First-principles data

Compound	Symmetry	Functional	Result
Cu2CsI3	Cmcm	HSE06	net spin moment 0.00 μ_B/atom
Bi2SrBaLi2	P-3m1	HSE06	calculated bandgap energy 0.97 eV
SnCsI2Cl	Pnma	r²SCAN+rVV10	conduction-band effective mass 0.82 mₑ
Zr2AlSiTe2	P-4m2	r²SCAN+rVV10	net spin moment 0.00 μ_B/atom